First-principles data

r2SCAN gives a neutral copper-on-calcium antisite (Cu_Ca) (3-fold site) in SrCa2Cu2 (space group No. 9) (30-atom supercell, referenced to the pure elements) a defect formation energy of 1.20 eV.
r2SCAN+SOC predicts that a neutral vacancy on the ruthenium sublattice (V_Ru) in Hf2RuRh (space group No. 225) (32-atom supercell, referenced to the pure elements) (remark: doubtful: it includes the strain energy of another functional's geometry) has a defect formation energy of 1.98 eV.
HSE06 gives a neutral copper-on-palladium antisite (Cu_Pd) (site 1 of 2) in Pd6CuGa (space group No. 123) (32-atom supercell, referenced to the pure elements) (remark: doubtful: it includes the strain energy of another functional's geometry) a defect formation energy of -0.10 eV.
HSE06 gives a neutral oxygen interstitial defect (O_i) in ScHf3N2 (space group No. 164) (36-atom supercell, referenced to the pure elements) (remark: doubtful: it includes the strain energy of another functional's geometry) a defect formation energy of -4.95 eV.